formula	symmetry	case	functional	remark	result
SnSi3C2Ge2	P3m1	-	DFT (PBEsol)	doubtful	density of states within about 0.4 eV of the Fermi energy 0.114 states/eV per atom
Ti5CN4	R-3m	neutral N-on-C antisite (N(C)), 40-atom cell	DFT (PBEsol)	-	density of states within about 0.4 eV of the Fermi energy 0.383 states/eV per atom
CsCl-type RuSi	Pm-3m	neutral Si vacancy defect (Vac(Si)), 32-atom cell	r²SCAN+rVV10	-	density of states within about 0.4 eV of the Fermi energy 0.240 states/eV per atom
ordered PdNiSi0.5Ge1.5	Pm	substitutional Mn on the Ni site (Mn(Ni)) (next to 4 Ge, 4 Pd and 2 Si), under +3% of biaxial strain in the (001) plane (on the ordered crystal's own axes), 12.5% Mn	DFT (PBE)	-	density of states within about 0.4 eV of the Fermi energy 0.341 states/eV per atom; spin polarization P close to the Fermi level -9.97 %; total magnetization of the cell 1.743 Bohr magnetons; max. atomic spin moment ms 2.005 Bohr magnetons
Nb2Se3Te	P3m1	Bi substituting for Se (site 3 of 3), 8.33% Bi	PBE+D3(BJ)	doubtful: the average over energy may be far from the value at the Fermi level itself, and can even change the other way	density of states within about 0.4 eV of the Fermi energy 0.706 states/eV per atom
Li3Ti8O16	P-4m2	neutral O vacancy defect (Vac(O)) (site 4 of 4), 27-atom cell	DFT (PBEsol)	-	density of states within about 0.4 eV of the Fermi energy 0.370 states/eV per atom
fluorite-type PtAl2	Fm-3m	neutral Al vacancy defect (Vac(Al)), 24-atom cell	DFT (PBEsol)	-	density of states within about 0.4 eV of the Fermi energy 0.417 states/eV per atom
TaW2MoS8	P-6m2	-	revTPSS	-	density of states within about 0.4 eV of the Fermi energy 0.172 states/eV per atom
LaIn3	Pm-3m	Sb substituting for In, 4.17% Sb	DFT (LDA)	-	density of states within about 0.4 eV of the Fermi energy 0.414 states/eV per atom
ordered Hf0.375Ti0.625Si	Pm	substitutional Al on the Si site (Al(Si)) (site 8 of 8), 12.5% Al	DFT (PBEsol)	-	density of states within about 0.4 eV of the Fermi energy 0.396 states/eV per atom
HFeSe2	Pnnm	under +0.8% of biaxial strain in the (001) plane (on the ordered crystal's own axes)	DFT (PBE)	doubtful: the average over energy may be far from the value at the Fermi level itself, and can even change the other way	density of states within about 0.4 eV of the Fermi energy 0.572 states/eV per atom; spin polarization P close to the Fermi level -14.70 %
tetragonal WSi2	I4/mmm	substitutional Mo on the W site (Mo(W)), under -2.4% of biaxial strain in the (001) plane, 1 in 9	r²SCAN+rVV10	-	density of states within about 0.4 eV of the Fermi energy 0.112 states/eV per atom
ordered Ge0.5SiSn0.5C	P3m1	-	DFT (PBE)	-	density of states within about 0.4 eV of the Fermi energy 0.125 states/eV per atom
Mg5In	P-62m	-	DFT (PBE)	doubtful	density of states within about 0.4 eV of the Fermi energy 0.370 states/eV per atom
In6N5P	P3m1	substitutional Sn on the In site (Sn(In)) (site 1 of 6), 16.7% Sn	DFT (PBE)	doubtful	density of states within about 0.4 eV of the Fermi energy 0.184 states/eV per atom
ordered Hf0.5Zr0.5C	R-3m	substitutional B on the C site (B(C)), 1 in 14	DFT (r2SCAN)	-	density of states within about 0.4 eV of the Fermi energy 0.163 states/eV per atom